Simulation summary

| crystal | space group | functional | remark | average electron effective mass [m_e] |
|---|---|---|---|---|
| AlCd₂NaS₄ | I4̄2m | AK13 | - | 0.37 |
| Zn₅CdS₅Se | P3m1 | r2SCAN | - | 0.18 |
| KRbCa2AsSb | P4mm | r2SCAN | - | 0.27 |
| TiHf₂S₃Se₃ | P3m1 | rVV10 | doubtful: the gap is so narrow that the bands may be inverted | 0.99 |
| PtBaTeO₆ | P312 | r2SCAN+D3(BJ) | - | 1.45 |
| TaHf₂YO₈ | I4̄m2 | r2SCAN+D3(BJ) | doubtful | 1.39 |
| Hg₃CdMgS₅ | R3m | TASK | - | 0.14 |
| RhLuF₆ | R3̄ | HSE06 | doubtful: it relaxed to a cell whose proportions differ from the given one's by over 8% | 1.39 |